LDA on r²SCAN+rVV10 geometries predicts that c-CeO2(111) (fluorite, Fm-3m, free-standing slab, 6 cation layers) (1×2 cell, bare, 2 La_Ce + 1 V_O per 102 Å² cell, dopants in the second cation layer) (remark: not checked against measurements) has a solution energy (taking up hexagonal La2O3 and giving off fluorite CeO2) of 0.017 eV per La and a change in vacuum-level offset upon doping (face nearer the dopants minus far face) of -0.38 eV.
one-shot HSE06 on r²SCAN+rVV10 orbitals and geometries predicts that a free-standing (101) film of 6 cation layers cut from anatase (I41/amd) TiO2 (2×1 cell, bare, doped with 2 La for Ti and 1 O vacancy per 39 Å² cell, dopants in the middle layers) (remark: not checked against measurements) has a solution energy (taking up hexagonal La2O3 and giving off rutile TiO2) of 0.443 eV per La.
LDA on r²SCAN+rVV10 geometries gives an unsupported 6-cation-layer (010) slab cleaved from ferroelectric o-Hf0.5Zr0.5O2 (Pca21) (polar axis c, Hf and Zr in alternate planes, 2×1 cell, bare, doped with 1 La for Hf and 1 interstitial H per 53 Å² cell, dopants in the second cation layer) (remark: not checked against measurements) a dopant solution energy (H2O and hexagonal La2O3 consumed, monoclinic HfO2 formed) of -1.286 eV per La and a change in vacuum-level offset upon doping (face nearer the dopants minus far face) of -0.03 eV.
r²SCAN on r²SCAN+rVV10 geometries gives a free-standing (-111) slab of monoclinic (P21/c) ZrO2 with 6 cation layers (2×1 cell, bare, 2 La_Zr + 1 V_O per 89 Å² cell, dopants in the second cation layer) (remark: not checked against measurements) a ΔE_sol(La) (hex. La2O3 in, monoclinic ZrO2 out) of 0.864 eV per La and a change in vacuum-level offset upon doping (face nearer the dopants minus far face) of -0.18 eV.